DFT results

Si₂CO₆ (space group C222) | MACE-MPA-0 (machine-learned potential) | frequency of the lowest Γ-point optical mode (negative values denote imaginary frequencies): -158.4 cm⁻¹
Pb₂CuTeO₆ (space group Fm3̄m) | MACE-MPA-0 (machine-learned potential) (remark: doubtful: it relaxed to a cell whose proportions differ from the given one's by over 8%) | frequency of the lowest Γ-point optical mode (negative values denote imaginary frequencies): -170.0 cm⁻¹
InAlNSb (space group P3m1) | PET-OMAD-S (machine-learned potential) | frequency of the lowest Γ-point optical mode (negative values denote imaginary frequencies): 54.49 cm⁻¹
W₄Se₇Te (space group P3m1), -2.4% biaxial strain in the (0001) plane | PBE+D3(BJ) | frequency of the lowest Γ-point optical mode (negative values denote imaginary frequencies): 18.71 cm⁻¹